1. first transition state in the aqueous cleavage of the Ti-N bond of Ti(OH)3-NHTi(OH)3 (a cluster model of the oxidised surface of a nitride of Ti) by HF2⁻, 3 further explicit waters, etchant at 1 mol/L, a path on which the metal first binds the new group; at this point: Ti-F forms: ωB97M-V/SMD//B3LYP-D4 Wiberg bond order (WBO) of the titanium–nitrogen bond to the leaving group 0.51, Wiberg bond index (WBI) for the incipient Ti–F bond 0.16